Computed values

Q: What does r²SCAN give for an In atom (bonded to 5 O and 1 H; to 5 O without the defect; 2.21 Å from the defect) at an O vacancy holding two H (charge +2; as one H on metal and a hydroxyl; the missing O was bonded to 4 In; nearest metals In at 2.1 Å, In at 2.2 Å, In at 2.3 Å, In at 2.7 Å and In at 3.6 Å) in amorphous multicomponent oxide with In, Ga and Zn cations in a mole ratio of 4:1:1 (remark: not checked against measurements; a learned potential made the glass; includes a lasting rearrangement of the glass; without the cell's charged background, about 0.2 eV higher per unit of positive charge; with the core hole its sign may differ)?
A: The ΔEB(In 1s, initial state) with respect to the pristine-film In average is 0.23 eV and the initial-state In 1s core-level shift (CLS) from the same atom's binding energy in the pristine structure is 0.37 eV.

Q: What does ωB97M-V without VV10//ωB97X-D3(BJ) give for gaseous Bi(OH) (name: hydroxobismuth)?
A: The μ is 2.06 D.

Q: What does RPBE+D4 give for Mg at the Cu(111)/bilayer graphene coincidence interface (one solute atom per 0.66 nm², matched at 12:13 surface cells, rotated by 16.1°, graphene strained by -1.5% and -1.5%) (remark: the same calculation in r2SCAN missed its lab check; an idealized interface, with no sites tried inside the graphene)?
A: The W_sep(with solute) − W_sep(clean) per solute atom (Rice-Wang, solute on the graphene fracture surface) is 1.52 eV.

Task: estimate the r2SCAN+rVV10 result for a Cl atom (in Cl2Si; bonded to Si, and to Ir of the surface) of reacted SiH2Cl2 (split into Cl2Si (on Ir) and 2 × H (on Ir)) on clean Ir(111) (coverage 0.98 per nm²) (remark: other products may be lower).
Answer: bond length d(Cl-Si) 2.14 Å, bond length between adsorbate Cl and surface Ir 2.65 Å and height above the topmost non-hydrogen atom of the adsorbate-free surface 2.7 Å

Q: What does rev-vdW-DF2 give for SiI3N(C(CH3)(NCH3))(CH3)_ad → Me-amd_ad + SiI3_ad at the (011) surface of IrSi (Si-terminated, axis convention b < a < c) (Me-amd: N,N'-dimethylacetamidinate) (remark: this method missed its lab check; the path may rise further; a lower path, on which other bonds change too, may exist; only an estimate, as no saddle converged; further bonds break past the saddle)?
A: The ETS − E(gas-phase reactant) is -0.94 eV.

Q: What does r²SCAN give for C on the Si site neighboring substitutional O on the C site in 4H-SiC (4H polytype, charge 0, Cs symmetry, atom: the defect's O, with 3 Si as neighbours)?
A: The Einstein frequency along the stiffest axis (all other atoms fixed) is 511 1/cm, the middle principal Einstein frequency of the atom with the rest of the lattice held fixed is 504 1/cm and the ν̃_E (softest axis, all other atoms fixed) is 402 1/cm.

Task: estimate the a mean-field microkinetic model on rev-vdW-DF2 (worse than guessing on published processes) result for thermal ALD of Mo on Mo(110) from MoO2F2, then B2H6 (doses: 10 Pa for 2 s then 100 Pa for 10 s, with 5 s purges) (remark: this model missed its lab check; saturation is unsure, as dense layers rebuild the surface; no growth of Mo, with solid B6O favoured; that may be false, as this functional puts deposition too far uphill).
Answer: net Mo deposition per ALD cycle at 100 °C 0.00 atoms/nm² and net Mo deposition per ALD cycle at 200 °C 0.00 atoms/nm²

Q: What does r2SCAN-D4//ωB97X-D3(BJ) give for the gas-phase Al(CH3)2Cl···Zn(C2H5)2 adduct formed prior to ligand exchange to Al(C2H5)(CH3)Cl and Zn(C2H5)(CH3) (singlet) (remark: not checked against measurements)?
A: The relative enthalpy ΔH at 298 K (isolated reactants taken as zero) is -66.7 kJ/mol.

Task: estimate the r2SCAN ΔSCF result for an added O atom (bonded to 4 Ti at 1.90 to 1.91 Å; 3.2 Å into the electrode from the electrode's outer plane) at interstitial O (3.2 Å into the electrode from the electrode's outer plane) in a stack of amorphous Al2O3 between TiN(001) electrodes with 5.2 more O per nm² (remark: atoms' shifts narrowly missed their lab check; one small model of the interface; the stack has a lower, rebuilt form).
Answer: O 1s CEBE (zero at EF, scale calibrated to one measured line) 530.44 eV

Q: What does RPBE give for As on an interfacial Si site (coincidence interface, Si-terminated CoSi2(111) / Ti(0001)) (one solute atom per 0.86 nm², matched at 7:12 surface cells, rotated by 10.9°, Ti strained by -2.2% and -2.2%) (remark: the same calculation in r2SCAN missed its lab check; an idealized interface, with no sites tried inside the Ti; the partner has distorted; the fracture surfaces are metastable; the interface was relaxed in a higher electronic state; the conductor would break within itself first)?
A: The Δ(2γ_int) per solute atom in the Rice-Wang model, solute on the Ti fracture surface (negative = embrittling) is -1.15 eV.

Q: What does r2SCAN+rVV10 give for the reaction Si-O + HF → Si-F + H-O of one molecule with one Si-O bond in normal-density amorphous SiO2 generated by bond switching (at one 1.61 Å bond picked as typical, with the attacked Si bonded to 4 O, and the leaving O to 2 Si at an angle of 141° to the bond, with the molecule beside it, before it reacts) (remark: the glass is a bond-switching model)?
A: The partial charge of the attacked silicon from Bader analysis is 3.27 e, the partial charge (Bader) on the leaving O is -1.63 e, the Bader charge on the F atom of the molecule is -0.79 e and the Bader charge on the transferred H atom is 0.76 e.

Task: estimate the r2SCAN+SOC result for orthorhombic YCoAl2 (Cmcm, #63) (r2SCAN structure, axes a < c < b).
Answer: ρλ along the a axis at constant λ 10.6 ×10⁻¹⁶ Ω m², ρλ along the b axis at constant λ 19.7 ×10⁻¹⁶ Ω m², resistivity–mean free path product for transport along c, constant-λ approximation 13.6 ×10⁻¹⁶ Ω m² and ρλ product (constant mean free path, from the direction-averaged conductivity) 13.7 ×10⁻¹⁶ Ω m²